Simulation summary

| formula | case | functional | mean Born effective charge of Sc [e] | mean Born effective charge of Hf [e] | mean Born effective charge of Zr [e] | mean Born effective charge of P [e] | mean Born effective charge of O [e] |
|---|---|---|---|---|---|---|---|
| Pca2₁ Hf0.5Zr0.5O2 with Sc on 9.38% and P on 9.38% of the cation sites | zero stress, one Hf13Zr13Sc3P3O64 special quasirandom structure (SQS) | r²SCAN+rVV10 | 3.98 | 5.17 | 5.27 | 4.35 | -2.51 |